Calculated properties

formula	space group	case	theory	remark	result
fluorinated β-Ga2O3(010) with 11.6×10¹⁴ F/cm²	-	ligand transfer F* + TiCl4 → Cl* + TiFCl3, which hands Cl to a top Ga atom (originally bonded to 3 F and 2 O; already with 2 Cl in place of as many F), 1.37 nm^2 surface supercell	ωB97M-V//r2SCAN+rVV10	not checked against measurements; the ligand ends on another atom; the surface is metastable, as it has a lower form	ΔEr from isolated reactants to desorbed products -0.62 eV
Rh at the Σ3 (112)[1-10] symmetric tilt grain boundary in bcc Mo	-	most stable site, one solute atom per 0.73 nm²	DFT (r2SCAN)	-	nearest Mo neighbour distance from the Rh solute 2.68 Å; q_Bader of the Rh solute -0.96 e; V_Vor(Rh solute) 15.9 Å3
gaseous Cu(NH2)2	-	name: diamidocopper	binary-encounter-Bethe (BEB) theory on Hartree-Fock orbitals with an ωB97M-V threshold	not checked against measurements; its ionization threshold is unsure	Maxwellian electron-impact ionization rate coefficient at Te = 2 eV 3e-16 m³/s; Maxwellian electron-impact ionization rate coefficient at Te = 3 eV 2e-15 m³/s; Maxwellian electron-impact ionization rate coefficient at Te = 5 eV 1.1e-14 m³/s
TaB2	P6/mmm	Cl migration by the interstitial mechanism, in the fastest direction, nearly isotropic, under 1 bar each of HCl and H2, as if the solution stayed dilute and no compound formed	r2SCAN + harmonic transition-state theory	not checked against measurements; the real crystal is probably full of vacancies, unlike this ideal one; the small cell strains the interstitial, raising its energy; the small cell strains the saddle, raising its energy	log10 P (permeability in atoms/m/s, T = 100 °C) -160.4; log10 P (permeability in atoms/m/s, T = 400 °C) -81.5; log10 P (permeability in atoms/m/s, T = 800 °C) -44.7
cobalt (Co)	P63/mmc	ledge along [1-210] characteristic of vicinal planes tilted towards (10-10) from the (10-11) face, monolayer-high step on the unreconstructed (20-21) vicinal surface, 8.0 Å wide terraces with closely spaced top two planes, edge termination second lowest in PBEsol energy, with 6-fold coordinated Co as its least coordinated atom	DFT (PBEsol)	such dipoles came out smaller than the few measured ones	electric dipole moment of one repeat length of step (positive for work function change ΔΦ < 0) 0.213 D
nickel monosilicide (NiSi)	Pnma	one Br atom captured by the Si monovacancy, Br coordination: 6 Ni + 2 Si, incl. E_f of the Si vacancy, μ_Br from Br2(g), μ_Si from elemental Si	r2SCAN+rVV10 on rescaled r2SCAN geometries	not checked against measurements	solution energy E_sol excluding zero-point energy 3.06 eV; ZPE-corrected solution energy (ZPE from r2SCAN) 3.08 eV
AlN(10-10), with one OH on each top Al and one H on each top N	-	band of the bend of OH bonded to Al (mixed with the Al-O stretch of OH bonded to Al; 3 modes per cell) at the reacting site before the step O-H* + Hf(NMe2)4 → O-Hf(NMe2)3* + HNMe2, 0.9 nm² cell	DFT (PBEsol)	not checked against measurements	surface-normal component of the infrared intensity per cell 58 km/mol
an intermediate of the gas-phase ligand exchange IrF6 + In(CH3)3 → Ir(CH3)F5 + In(CH3)2F	-	quartet, whose only reacting bonds are the old Ir-F and the new In-F	PBE0-D3(BJ)//ωB97X-D3(BJ)	not checked against measurements; strong spin-orbit coupling is left out	ΔH(298 K) relative to separated reactants -184.0 kJ/mol
an extra Sb atom in amorphous TiB2	-	relaxed from the largest voids, mean over sites	DFT (r2SCAN)	this method missed its lab check; a learned potential made the glass; an estimate, as the glass settled further at some sites; the glass settled further at some sites; other atoms move most in some hops; single hops understate the barrier to diffusion	saddle-point solution energy of the lowest-barrier hop vs. bulk Sb 5.27 eV
a-InZnO (In:Zn = 1:1)	-	O atom (neighbours In at 2.03 Å (which has 4 O), In at 2.23 Å (5 O), In at 2.30 Å (6 O), In at 2.32 Å (6 O)), undefected host, quenched structure no. 6, broadening width 1 eV, energies corrected to reproduce the experimental peak in ZnO	r2SCAN with half a core hole	such values missed their lab check; a learned potential made the glass	onset energy of the oxygen K-edge NEXAFS spectrum at the 0.25 Mb level 530.44 eV; E_centroid (O K-edge XAS, 528–548 eV) 538.31 eV; O K-edge XAS peak position (1st of 5 peaks) 532.5 eV; O K-edge NEXAFS peak energy (2nd peak out of 5) 534.2 eV; oxygen K-edge NEXAFS peak position (3rd peak out of 5) 537.4 eV; position of the 4th of 5 absorption peaks at the O K edge 539.9 eV
Nb–O bond cleavage in NbO(OH)2-ONbO(OH)2 (a cluster model of Nb2O5) by HF together with H3O⁺ in aqueous solution	-	3 extra explicit H2O, [preassociated etchant] = 1 M, via initial coordination of the entering group to the metal	LC-ωPBE-D3(BJ)/SMD//B3LYP-D4	this method missed its lab check; the change with temperature is unreliable; the metal has fewer neighbors than in many solids, so may react far more easily than its film; the metal may hold too few waters; ωB97M-V's barriers on metals are below measured ones; forms with a further bridge, which can be much lower, were left out	log10 k (Eyring, per bond, k in s⁻¹, 80 °C, 1 M preassociated etchant) 7.6
O_i near the Al2O3/GaN(0001) interface	-	5.4 Å into the GaN from interface 2, the N face, (000-1), of GaN against Al2O3, bonded to 4 Ga at charge +2, bonded to 2 Ga + 1 N at charge 0	hybrid DFT (HSE06)	one site in one model; includes a wider rearrangement of the stack; the defect moves or rebonds away from this site; this method missed its lab check; includes rebonding	optical (vertical) defect level for charge +1 → +2, referenced to the valence band edge of GaN 0.35 eV; E_rel (q: +1 → +2, after the vertical transition) 1.04 eV; mass-weighted displacement ΔQ between charge states +2 and +1 2.8 amu^½ Å
Si(110), with one H on each top Si atom, after replacing 0.8 H per nm² by I	-	1.25 nm² cell	r2SCAN+rVV10	this method missed its lab check on level shifts	shift of the vacuum level from the unmodified surface, relative to the potential deep in the slab 0.17 eV
3C-SiC (F-43m) with V on 6.25% of the Si sites (3.0×10²¹ cm⁻³)	-	periodic array of neutral dopants, at the undoped r2SCAN lattice, site symmetry -42m, no spin-orbit coupling	LAK on r2SCAN geometries	not checked against measurements; another form is close in energy, and other methods may prefer it; other states lie between the host-like edges	calculated Δ(EC − EV) on doping for the host-like band edges 0.180 eV
ZrSi2	Cmcm	Zn migration by the vacancy mechanism, on Si's site, paired with a vacancy of Si, axes c < a < b, rich limits set by the pure elements or spontaneous vacancies, ignoring other compounds	RPBE on r2SCAN geometries	the same calculation in r2SCAN missed its lab check; diffusion in real samples may be far faster	Q with thermal equilibrium vacancies (Zr-rich limit) 1.33 eV; Q with thermal equilibrium vacancies (Si-rich limit) 2.16 eV
solute P atom at the coincidence boundary between the (0001) faces of Ru and Ti	-	preferred site, one solute per 1.01 nm², interface cell of 16:13 surface cells, relative rotation 13.9°, strain applied to Ti 2.2% and 2.2%	DFT (r2SCAN)	an idealized interface, with no sites tried inside the Ti; a lower structure may exist	nearest Ru neighbour distance from the P solute 2.33 Å; nearest Ti neighbour distance from the P solute 2.35 Å; V_Vor(P solute) 12.6 Å3
interstitial H near the amorphous SiO2/β-Ga2O3(010) interface	-	z = 0.6 Å into a-SiO2 (z = 0 at interface 2), nearest bonded atoms 1 O at q = +1 and 1 Ga at q = -1	hybrid DFT (HSE06)	one site in one model	net spin moment of the cell at charge -1 0.00 μ_B; shortest bond length of the H atom, to Ga, charge state -1 1.535 Å; IAO partial charge on H (charge state -1) -0.12 e
CHCHCCHO* + O* -> CHCHCCO* + OH* on Ir (100)	-	-	RPBE//rev-vdW-DF2	not checked against measurements	ΔE_rxn (species adsorbed separately) -0.22 eV
one-SH-one-H-per-dimer Ge(100)-(2×1) with all SH on the same side of the row	-	etch step (*Ge)2(*GeH)Ge(SH) + HF(g) + H2O(g) → (*Ge)(*GeH)GeF(SH) + *GeH + H2O(g) (HF breaking the Ge-Ge back bond, with H2O as the proton's relay), Ge site with initial Ge–S 2.26 Å and Ge–Ge 2.45/2.46/2.50 Å, 1.28 nm² cell	HSE06-D3(BJ)//r2SCAN+rVV10	not checked against measurements; a better way to the gas may need less	desorption energy of the product molecule 0.45 eV
short-circuited Ru/wz-AlN/Ru heterostructure with all layers (0001)-oriented	-	8 cation planes thick, hcp Ru strained to fit the film, abrupt single-domain model, with 1/3 H added for each outermost cation at its top interface, polarized away from the top interface, planes counted from the interface that the polarization points away from	r2SCAN+rVV10	not checked against measurements	average Bader charge of the cations in cation plane 1 2.39 e; average Bader charge of the cations in cation plane 2 2.40 e; average Bader charge of the cations in cation plane 3 2.40 e; average Bader charge of the cations in cation plane 4 2.40 e; average Bader charge of the cations in cation plane 5 2.40 e; average Bader charge of the cations in cation plane 6 2.40 e
bulk LaCl3	P63/m	etch reaction LaCl3(s) + 2 HNMe2(g) → LaCl(NMe2)2(g) + 2 HCl(g)	HSE06-D3(BJ)//r2SCAN+rVV10	only r2SCAN+rVV10 has a lab check's verdict	energy change of the overall reaction per etched atom 6.38 eV
hafnon (hafnium silicate)	-	vanadium incorporated on the Hf sublattice, charge -2, spin 3/2, about C2v symmetry, nucleus: Si with 4 O at 1.60 to 1.64 Å, 3.73 Å from the atom with the most spin, mean of 2 alike	hybrid DFT (HSE06)	-	spin density integrated over the atom's Voronoi cell 0.005 electrons; s-orbital spin population in the atom's PAW sphere 0.002 electrons; spin-up minus spin-down p occupation in the atom's PAW sphere 0.002 electrons; atomic d spin population ρd (PAW sphere) 0.001 electrons
reaction Sc(Me-amd)Cp2(g) + 3 [AlCl3]2(g) + 8 H2(g) → Al3Sc(s) + Al(Me-amd)Cl2(g) + 2 AlCp(g) + 16 HCl(g)	-	Me-amd: N,N'-dimethylacetamidinate	CCSD(T) with measured sublimation enthalpies and rev-vdW-DF2's formation energy of the solid	-	ΔH_rxn(298 K) 23.08 eV
gas-phase reaction CH3C(CH3)NCHCH2 → CH3C(CH3)N + CH2CH	-	-	a collision-limit estimate on ωB97M(2)//PBE0-D3(BJ) with Lindemann falloff	not checked against measurements	decadic logarithm of the maximum rate coefficient in s⁻¹ at 300 °C in 100 Pa of N2 -14.3